DFT results

Q: What does HSE give for a neutral Se vacancy (6-fold site) in a sheet of Sc<sub>4</sub>Se<sub>3</sub>Te<sub>3</sub> (20 atoms/cell)?
A: The ionization potential is 5.16 eV.

Q: What does r²SCAN give for ZnCdO<sub>2</sub> (#123) (remark: doubtful)?
A: The density of states N(E) averaged over approximately E<sub>F</sub> ± 0.4 eV is 0.024 states/eV per atom.

Q: What does GGA-PBEsol give for substitutional Ag on the Zn site in HgZnSeTe (#160) (1 in every 7 substituted)?
A: The calculated highest occupied to lowest unoccupied eigenvalue gap is 0.000 eV.

Q: What does SevenNet-0 (machine-learned potential) give for PdNiGe<sub>2</sub> (#31)?
A: The heat of formation is -0.35 eV per atom.

Q: What does GGA-PBE give for a (001)-oriented slab of magnesium sulfide (≈10 Å thick, Mg → Ca substitution at the outermost Mg sites)?
A: The mean distance to the closest neighbouring atom is 2.614 Å, the thickness d from the bottommost to the topmost atom is 8.251 Å and the distance from a substituted site to the nearest host atom in the film is 2.614 Å.

Task: estimate the GGA-PBE result for a neutral O vacancy (site 2 of 3) in zinc metavanadate (#5) (36-atom supercell, referenced to the pure elements).
Answer: formation energy 3.86 eV

Task: estimate the PET-OMat-S (machine-learned potential) result for substitutional Au on the Mg site in magnesium silicon nitride (#166) (1 in every 7 substituted).
Answer: substitution energy 6.53 eV

Q: What does DFT-LDA give for the (10-10) surface of MnPdTe<sub>2</sub> (#164) (3.6 Å slab)?
A: The calculated band gap E<sub>g</sub> is 0.00 eV.

Q: What does PBE+D3(BJ) give for a neutral Ta vacancy (site 1 of 2) in Ta<sub>3</sub>NbS<sub>8</sub> (#8) (24-atom supercell, referenced to the pure elements)?
A: The formation energy is 5.87 eV.

Q: What does DFT-LDA give for Zn2SeTe (P3m1)?
A: The compression modulus is 61 GPa.

Q: What does GGA-PBEsol give for chromium (#229)?
A: The density of states N(E) averaged over approximately E<sub>F</sub> ± 0.4 eV is 0.780 states/eV per atom.

Q: What does GGA-PBEsol give for a neutral Sn vacancy (next to 1 Ge and 3 Sn) in Sn<sub>2</sub>GeSi (#156) (32 atoms/cell)?
A: The density of states N(E) averaged over approximately E<sub>F</sub> ± 0.4 eV is 0.271 states/eV per atom.